At the r²SCAN level, NbTa (Cmmm) (on the lattice of NbMo) shows an average nearest-neighbour interatomic distance of 2.765 angstrom and a mean bond length between the Ta site and its 8 nearest neighbours of 2.787 angstrom.
According to r²SCAN, LaAgZn2 (F-43m) (on the lattice of ScAgZn2) has an average nearest-neighbour interatomic distance of 2.782 angstrom and a mean bond length between the La site and its 8 nearest neighbours of 2.782 angstrom.
At the HSE06 level, MgSnAs2 (Pna21) (on the lattice of MgGeAs2) shows an average nearest-neighbour interatomic distance of 2.516 angstrom and a mean bond length between the Sn site and its 4 nearest neighbours of 2.536 angstrom.
At the r²SCAN level, MgAgCl3 (R-3) (+4.5% biaxial strain in the (0001) plane, other dimensions held) shows an average nearest-neighbour interatomic distance of 2.548 angstrom, a min. Cl–1NN distance of 2.544 angstrom and a longest Cl–neighbour distance in the first coordination sphere of 2.563 angstrom.
According to HSE06, Cd5SSeTe3 (R3m) (+1.6% uniaxial strain along [0001], other dimensions held) has an average nearest-neighbour interatomic distance of 2.713 angstrom, a min. Se–1NN distance of 2.675 angstrom and a longest Se–neighbour distance in the first coordination sphere of 2.722 angstrom.
According to r2SCAN+D3(BJ), Sn3Se4Te2 (P-3m1) (+1.6% uniaxial strain along [11-20], other dimensions held) has an average nearest-neighbour interatomic distance of 2.775 angstrom, a min. Sn–1NN distance of 2.734 angstrom and a longest Sn–neighbour distance in the first coordination sphere of 2.908 angstrom.
According to PBEsol, Er2BiTe (R-3m) (on the lattice of Y2BiTe) has an average nearest-neighbour interatomic distance of 3.076 angstrom and a mean bond length between the Er site and its 6 nearest neighbours of 3.081 angstrom.
According to r²SCAN, GaAl3N4 (Cm) (-1.5% biaxial strain in the (001) plane, other dimensions held) has an average nearest-neighbour interatomic distance of 1.874 angstrom, a min. Ga–1NN distance of 1.916 angstrom and a longest Ga–neighbour distance in the first coordination sphere of 1.936 angstrom.